## Pd
r2SCAN meta-GGA results
remark: doubtful: it includes the strain energy of another functional's geometry
structural energy difference ΔE relative to the hcp phase: -39.30 meV atom⁻¹

## Cd (space group R-3m)
DFT-LDA results
remark: doubtful: it includes the strain energy of another functional's geometry
structural energy difference ΔE relative to the hcp phase: 18.54 meV atom⁻¹

## body-centered cubic La
CHGNet 0.3.0 (machine-learned potential) results
structural energy difference ΔE relative to the hcp phase: -15.36 meV atom⁻¹

## bcc Be
DFT (PBE) results
remark: doubtful: it includes the strain energy of another functional's geometry
structural energy difference ΔE relative to the hcp phase: 100.7 meV atom⁻¹

## fcc Ti
GFN1-xTB (tight binding) results
structural energy difference ΔE relative to the hcp phase: -11.71 meV atom⁻¹

## Co (space group Fm-3m)
WC results
remark: doubtful: it includes the strain energy of another functional's geometry
structural energy difference ΔE relative to the hcp phase: 22.25 meV atom⁻¹

## Hf (space group Fm-3m)
rSCAN results
remark: doubtful: it includes the strain energy of another functional's geometry
structural energy difference ΔE relative to the hcp phase: 84.96 meV atom⁻¹